{"compound": "L12 FePd3", "system": "Cd_{Fe}, 1 in 8", "method": "DFT-PBEsol", "ΔE_sub [eV]": -0.79}
{"compound": "MnAu2Ga", "space_group": "Fm-3m", "system": "(1 1 0) facet, 8.9 Å film", "method": "DFT-PBEsol", "⟨dNN⟩ [Å]": 2.726, "slab thickness between the outermost nuclei [Å]": 6.897, "minimum distance between any two atoms [Å]": 2.715}
{"compound": "InGa3N4", "space_group": "P-4m2", "system": "neutral Ga-on-In antisite, 32-atom cell, from the pure elements", "method": "MACE-MPA-0 (machine-learned potential)", "E_form [eV]": -1.17}
{"compound": "Ti4CoZn3", "space_group": "P4/mmm", "system": "neutral V_{Co}, 32-atom cell", "method": "PBEsol+DMFT", "largest lasting magnetic moment of any d shell in the paramagnetic regime [μ_B]": 0.385, "max. d-shell μ_inst [μ_B]": 1.751}
{"compound": "Ba3Fe3Si2TaO14", "space_group": "P321", "system": "neutral Fe vacancy, 46-atom cell, from the pure elements", "method": "N12", "remark": "not the ground state; doubtful: it includes the strain energy of another functional's geometry", "E_form [eV]": 4.46}
{"compound": "SrAl2As2", "space_group": "R-3m", "system": "neutral Al_{i}, 35-atom cell, from the pure elements", "method": "PET-MAD-S 1.6 (machine-learned potential)", "E_form [eV]": 1.67}
{"compound": "Bi5SbS4Te5", "space_group": "P3m1", "system": "Br_{S} (site 1 of 4), 1 in 12", "method": "DFT (LDA)", "remark": "doubtful: it includes the strain energy of another functional's geometry", "ΔE_sub [eV]": -0.19}
{"compound": "Ge11SiC4", "space_group": "Pm", "method": "DFT-r2SCAN", "cell length a [Å]": 8.473, "length of lattice vector b [Å]": 3.574, "lattice parameter c [Å]": 8.750}
{"compound": "BaSrPdAl", "space_group": "R3m", "system": "Zn_{Al}, 1 in 7", "method": "DFT-r2SCAN", "ΔE_sub [eV]": 0.05}
{"compound": "ScAl3Te6", "space_group": "R3", "method": "SevenNet-l3i5 (machine-learned potential)", "polycrystalline shear wave velocity [km/s]": 1.712, "Debye temperature derived from elastic moduli [K]": 187.5}
{"compound": "Na2LiPSe4", "space_group": "I-4", "method": "DFT-PBEsol", "electron band mass [m0]": 0.86}
{"compound": "TiTe3", "space_group": "P21/m", "method": "r2SCAN+rVV10", "electronic DOS in a window of about ±0.4 eV centered on the Fermi energy [states/eV per atom]": 0.336}
{"compound": "Pt3Ge2", "space_group": "Cmcm", "method": "DFT-HSE06", "electronic DOS in a window of about ±0.4 eV centered on the Fermi energy [states/eV per atom]": 0.316}
{"compound": "V4AuCuC2", "space_group": "P-6m2", "system": "Zn_{Cu}, 1 in 4", "method": "r2SCAN+rVV10", "electronic DOS in a window of about ±0.4 eV centered on the Fermi energy [states/eV per atom]": 0.630}
{"compound": "Rh2Al3", "space_group": "P-3m1", "method": "DFT-r2SCAN", "volume per atom [Å^3/atom]": 15.3}
{"compound": "CrPd6Zn", "space_group": "Pmmm", "system": "Ni_{Zn}, 1 in 4", "method": "DFT-PBEsol", "ΔE_sub [eV]": 1.50}